First-principles data

When Y2AuZn (space group Fm-3m) is calculated with r2SCAN, the near-Fermi-level density of states (DOS, window half-width ≈ 0.2 eV) is 0.609 states/eV per atom.

We ran r2SCAN+rVV10 on the (0001) surface of Ni2InGa2 (space group P-3m1) (9.7 Å film) and found that its near-Fermi-level density of states (DOS, window half-width ≈ 0.2 eV) is 0.324 states/eV per atom.

When MgZrCo (space group Cmcm) is calculated with rVV10, the near-Fermi-level density of states (DOS, window half-width ≈ 0.2 eV) is 0.686 states/eV per atom.

We ran HSE06 on BaIrNiSi2 (space group I-4m2) and found that its near-Fermi-level density of states (DOS, window half-width ≈ 0.2 eV) is 0.394 states/eV per atom.

When the (10-10) surface of Pd2AuZn6 (space group P-62m) (19.1 Å film) is calculated with PBEsol, the near-Fermi-level density of states (DOS, window half-width ≈ 0.2 eV) is 0.329 states/eV per atom.

We ran PBEsol on V3W6Cr2(110) surface (space group C2/m) (film thickness 8.5 Å) and found that its near-Fermi-level density of states (DOS, window half-width ≈ 0.2 eV) is 0.862 states/eV per atom.

We ran PBEsol+SOC on UPAs (space group P4/nmm) and found that its near-Fermi-level density of states (DOS, window half-width ≈ 0.2 eV) is 1.680 states/eV per atom, its largest on-site spin moment is 0.907 Bohr magnetons and its magnitude of the largest atomic orbital magnetic moment is 1.282 Bohr magnetons.

We ran PBEsol on Fe2Sb3(10-11) surface (space group R-3c) (film thickness 10.4 Å) and found that its near-Fermi-level density of states (DOS, window half-width ≈ 0.2 eV) is 0.816 states/eV per atom, its electron spin polarization in an energy window around EF is -19.21 % and its largest on-site spin moment is 2.254 Bohr magnetons.

We ran HSE06 on Ti2NbCN2(100) surface (space group I4mm) (film thickness 9.1 Å) and found that its near-Fermi-level density of states (DOS, window half-width ≈ 0.2 eV) is 0.305 states/eV per atom.

When the (110) surface of Zr4Ag (space group I4/m) (5.0 Å film) is calculated with LDA, the near-Fermi-level density of states (DOS, window half-width ≈ 0.2 eV) is 1.567 states/eV per atom.

We ran r2SCAN+rVV10 on the (100) surface of SrPdAl3 (space group I4mm) (13.0 Å film) (remark: doubtful) and found that its near-Fermi-level density of states (DOS, window half-width ≈ 0.2 eV) is 0.473 states/eV per atom.

When LaCoPdP2 (space group P4/nmm) is calculated with HSE12, the near-Fermi-level density of states (DOS, window half-width ≈ 0.2 eV) is 0.243 states/eV per atom.

When Mg4In2N(110) surface (space group I4_1/amd) (film thickness 7.7 Å) is calculated with SCAN+rVV10 (remark: doubtful), the near-Fermi-level density of states (DOS, window half-width ≈ 0.2 eV) is 0.397 states/eV per atom.

We ran SOGGA on LaZrCu (space group Cmcm) and found that its near-Fermi-level density of states (DOS, window half-width ≈ 0.2 eV) is 1.020 states/eV per atom.

We ran PBEsol on Ni3Cu2Al(0001) surface (space group P-3m1) (film thickness 6.2 Å) (remark: doubtful) and found that its near-Fermi-level density of states (DOS, window half-width ≈ 0.2 eV) is 1.216 states/eV per atom.

We ran HSE12s on ordered Mg1.5Zn4.5Al(001) surface (space group Immm) (film thickness 11.7 Å) and found that its near-Fermi-level density of states (DOS, window half-width ≈ 0.2 eV) is 0.297 states/eV per atom.

We ran r2SCAN on the (110) surface of Ti3V2N4 (space group C2/m) (11.1 Å film) and found that its near-Fermi-level density of states (DOS, window half-width ≈ 0.2 eV) is 0.415 states/eV per atom.

We ran HSE06 on the (110) surface of LiNi2Si (space group Fm-3m) (9.7 Å film) and found that its near-Fermi-level density of states (DOS, window half-width ≈ 0.2 eV) is 0.413 states/eV per atom.

When La4RuIr (space group Cmmm) is calculated with HISS+SOC, the near-Fermi-level density of states (DOS, window half-width ≈ 0.2 eV) is 0.524 states/eV per atom.

When SrCuSn2 (space group Cmcm) is calculated with SOGGA, the near-Fermi-level density of states (DOS, window half-width ≈ 0.2 eV) is 0.337 states/eV per atom.

When a (110) film of CaY2Ru (thickness: approx. 10 Å, indexing: ordered cell, substitution: Ba for outermost Ca) is calculated with r2SCAN, the near-Fermi-level density of states (DOS, window half-width ≈ 0.2 eV) is 0.975 states/eV per atom.

We ran PBEsol on the (0001) surface of Fe2Co2Ge (space group R-3m) (12.4 Å film) and found that its near-Fermi-level density of states (DOS, window half-width ≈ 0.2 eV) is 0.627 states/eV per atom, its electron spin polarization in an energy window around EF is -16.22 % and its largest on-site spin moment is 2.880 Bohr magnetons.

When HfSnS2Te2 (space group P2/m) is calculated with LDA, the near-Fermi-level density of states (DOS, window half-width ≈ 0.2 eV) is 0.190 states/eV per atom.

When Zr3Ga3Al(100) surface (space group C2/m) (film thickness 9.7 Å) is calculated with r2SCAN+D3(BJ)-ATM, the near-Fermi-level density of states (DOS, window half-width ≈ 0.2 eV) is 0.423 states/eV per atom.